Simulation summary

Task: estimate the LDA+SOC result for La3RhIn4 (space group No. 229) (remark: doubtful: it includes the strain energy of another functional's geometry).
Answer: ΔEf -0.17 eV/atom

Task: estimate the optB88-vdW result for a (100)-oriented RbZnInAs2 surface (space group No. 12) (slab thickness = 20.2 Å).
Answer: electron affinity (EA) 3.72 eV

Task: estimate the r2SCAN result for a substitutional hafnium impurity at the niobium site (15-fold site) in Nb4Cu3 (space group No. 65) (site fraction 1/16).
Answer: cell parameter a 4.960 Å, lattice parameter b 8.594 Å, unit cell dimension c 5.029 Å, mean dopant–neighbour distance over the 15 closest atoms 2.989 Å and ΔV/V (per-atom volumes) 0.759 %

Q: What does PET-MAD-S 1.6 (machine-learned potential) give for Y2PdGe (space group No. 11)?
A: The ΔEf is -1.00 eV/atom.

Q: What does PBEsol give for a neutral Fe-on-Ti antisite in TiFe4In (space group F-43m) (24-atom cell, from the pure elements) (remark: doubtful)?
A: The E_form is 2.00 eV.

Task: estimate the r2SCAN result for Ti4Au4AlTl3 (space group No. 215).
Answer: mean atomic volume 20.6 Å^3/atom

Task: estimate the r²SCAN+D3(BJ)+SOC result for TiAuAl (space group No. 63) (remark: doubtful: the average over energy may be far from the value at the Fermi level itself, and can even change the other way).
Answer: density of states within about 0.4 eV of the Fermi energy 0.748 states/eV per atom

Task: estimate the r²SCAN+D3(BJ) result for a two-dimensional (2D) nanosheet of ZnTe (space group No. 166) (layer count 3).
Answer: electron affinity (EA) 3.93 eV
Experiment gives ZnTe (cubic, F-43m) an electron affinity of 3.5 eV.